DFT-PBEsol predicts that Ta2MoB4 (Immm) has a near-Fermi-level density of states (DOS, window half-width ≈ 0.2 eV) of 0.339 states/eV per atom, a Hill shear modulus of 209.1 GPa, a Young's modulus (Voigt–Reuss–Hill average) of 512.4 GPa, a Hill-averaged Poisson ratio of 0.225, a longitudinal sound speed in the polycrystalline material of 7.044 km s⁻¹ and a polycrystalline shear wave velocity of 4.195 km s⁻¹.
DFT (LDA) gives trigonal ScKTe2 (P-3m1) a calculated band gap Eg of 0.58 eV.
DFT (LDA) predicts that tetragonal WCu2Ag (P4/mmm) has a near-Fermi-level density of states (DOS, window half-width ≈ 0.2 eV) of 0.565 states/eV per atom and a mean Fermi velocity ⟨vF⟩ of 4.781 10⁵ m/s.
DFT-HSE06 gives rhombohedral IrNiSi4 (R-3m) a volume per atom of 14.1 Å³ per atom.